First-principles data

Crystal	Symmetry	Theory	Volume [Å³/atom]
K<sub>2</sub>Mg<sub>2</sub>SbAs	Imma, no. 74	DFT-r2SCAN	29.5
CaY2Te2Se2	P2/m	RPBE	33.2